Calculated properties

Compound  System  Method  Remark  Result
gas-phase reaction Co(CO)2(NO)(NH3) → Co(CO)(NO)(NH3) + CO  -  ωB97M-V//PBE0-D3(BJ)  this method missed its lab check; the functionals disagree widely; spin-contaminated  BDE_298 98.8 kJ mol⁻¹; reaction free energy at 298 K and 1 bar 52 kJ mol⁻¹; reaction free energy at 500 K and 1 bar 20 kJ mol⁻¹; reaction free energy at 700 K and 1 bar -12 kJ mol⁻¹
gas-phase reaction MoCl5(OSiMe3) → MoCl5 + OSiMe3  -  PBE0-D3(BJ)  not checked against measurements  BDE_298 240.2 kJ mol⁻¹; reaction entropy at 298 K and 1 bar 185 J/(mol K)
gas-phase reaction CHI3 → CI3 + H  -  ωB97M-V//PBE0-D3(BJ)  -  BDE_298 384.1 kJ mol⁻¹; reaction free energy at 298 K and 1 bar 349 kJ mol⁻¹; reaction free energy at 500 K and 1 bar 324 kJ mol⁻¹; reaction free energy at 700 K and 1 bar 298 kJ mol⁻¹
gas-phase reaction InF(OH)2 → In(OH)2 + F  -  ωB97M-V//PBE0-D3(BJ)  not checked against measurements  BDE_298 448.4 kJ mol⁻¹; reaction free energy at 298 K and 1 bar 409 kJ mol⁻¹; reaction free energy at 500 K and 1 bar 381 kJ mol⁻¹; reaction free energy at 700 K and 1 bar 353 kJ mol⁻¹
gas-phase reaction Zr(MeCp)2Me(OMe) → Zr(MeCp)2Me + OMe  -  ωB97M-V//PBE0-D3(BJ)  not checked against measurements  BDE_298 421.3 kJ mol⁻¹; reaction free energy at 298 K and 1 bar 366 kJ mol⁻¹; reaction free energy at 500 K and 1 bar 328 kJ mol⁻¹; reaction free energy at 700 K and 1 bar 290 kJ mol⁻¹
gas-phase reaction YF3 → YF2 + F  -  PBE0-D3(BJ)  not checked against measurements  BDE_298 631.8 kJ mol⁻¹; reaction entropy at 298 K and 1 bar 135 J/(mol K)
gas-phase reaction BMe2Br → BMeBr + Me  -  r2SCAN-D4//PBE0-D3(BJ)  not checked against measurements  BDE_298 404.9 kJ mol⁻¹
the gas-phase reaction HfCl4(thf) → HfCl4 + THF  thf: tetrahydrofuran  CCSD(T)//PBE0-D3(BJ)  not checked against measurements  BDE_298 94.8 kJ mol⁻¹